Simulation summary

At the r2SCAN meta-GGA level, Re impurity at the Sigma 3 (112) symmetric tilt boundary about [1-10] in bcc W (one solute atom per 0.74 nm²) (remark: this method missed its lab check) shows a segregation energy at the most stable site, relative to a substitutional site in bulk W (negative = favorable segregation) of -0.25 eV.